GaI₄KNa₂ in #10 | r2SCAN+rVV10 | electron effective mass: 0.52 m_e